r²SCAN with HSE06's shift run on a-Zr₀.₃₅Hf₀.₃₄Y₀.₃₁O₁.₈₄₅ (remark: a learned potential made the glass) finished: theoretical Tauc gap = 5.32 eV, refractive index at 633 nm = 2.091
r²SCAN with HSE06's shift run on amorphous Hf79Sr12Al9 oxide (remark: a learned potential made the glass) finished: theoretical Tauc gap = 5.54 eV, refractive index at 633 nm = 2.016
r²SCAN with HSE06's shift run on a-SiOxNy (O:N = 13:87) (remark: a learned potential made the glass) finished: theoretical Tauc gap = 4.73 eV, refractive index at 633 nm = 1.977
r²SCAN with HSE06's shift run on a-Si₀.₅₈C₀.₄₂ (density 2.506 g/cm³) (remark: a learned potential made the glass; this method failed a lab check: refractive index) finished: refractive index at 633 nm = 3.237
r²SCAN+rVV10 run on a-Ge₃₀S₂₄Se₂₀Te₂₆ (remark: a learned potential made the glass) finished: density = 4.216 g/cm³, Young's modulus = 18.6 GPa, mean coordination = 2.61, mean bond length = 2.425 Å, formation energy = -0.136 eV/atom
r²SCAN+rVV10 run on amorphous Si77Mg14Sr9 oxide (remark: a learned potential made the glass) finished: density = 2.563 g/cm³, Young's modulus = 65.1 GPa, mean coordination of the cations = 4.30, mean bond length = 1.824 Å, formation energy = -3.00 eV/atom
r²SCAN+rVV10 run on a-Y₀.₄₇Si₀.₃₉Zr₀.₁₄O₁.₇₆₅ (remark: a learned potential made the glass) finished: density = 4.209 g/cm³, Young's modulus = 99.1 GPa, mean coordination of the cations = 5.51, mean bond length = 2.087 Å, formation energy = -3.50 eV/atom
r²SCAN+rVV10 run on a-Si₀.₅₅P₀.₂₃La₀.₁₂Ca₀.₁O₁.₉₅₅ (remark: a learned potential made the glass) finished: density = 2.946 g/cm³, Young's modulus = 60.2 GPa, mean coordination of the cations = 4.53, mean bond length = 1.859 Å, formation energy = -2.96 eV/atom
r²SCAN+rVV10 run on amorphous La59Ti41 oxide (remark: a learned potential made the glass) finished: density = 5.521 g/cm³, Young's modulus = 90.2 GPa, mean coordination of the cations = 6.52, mean bond length = 2.310 Å, formation energy = -3.63 eV/atom
r²SCAN with HSE06's shift run on a-Ti₀.₃₆Nb₀.₃₃Al₀.₃₁O₂.₀₁ (remark: a learned potential made the glass) finished: theoretical Tauc gap = 4.21 eV, refractive index at 633 nm = 2.098
DFT-r2SCAN run on amorphous Ge32Sb19As11Te38 (remark: a learned potential made the glass) finished: static dielectric constant = 25.8
DFT-r2SCAN run on a-SiSrOxNy (Si:Sr = 70:30, O:N = 33:67) (remark: a learned potential made the glass) finished: static dielectric constant = 10.7
r²SCAN+rVV10 run on amorphous Ge50Si27B23 oxide (remark: a learned potential made the glass) finished: density = 2.986 g/cm³, Young's modulus = 42.6 GPa, mean coordination of the cations = 3.77, mean bond length = 1.644 Å, formation energy = -2.22 eV/atom
r²SCAN with HSE06's shift run on amorphous As30Si24Te26Se20 (remark: a learned potential made the glass) finished: refractive index at 1550 nm = 2.959
r²SCAN with HSE06's shift run on a-HfScOxNy (Hf:Sc = 52:48, O:N = 71:29) (remark: a learned potential made the glass) finished: theoretical Tauc gap = 3.67 eV, refractive index at 633 nm = 2.316
r²SCAN+rVV10 run on a-SiAlOxNy (Si:Al = 79:21, O:N = 73:27) (remark: a learned potential made the glass) finished: density = 2.556 g/cm³, Young's modulus = 114 GPa, mean coordination of the cations = 4.03, mean bond length = 1.690 Å, formation energy = -2.40 eV/atom